DFT results

## La₂PdGa₂ (space group C2/m)
r2SCAN results
interband ε2 (3 eV): 11
interband ε2 (5 eV): 7.4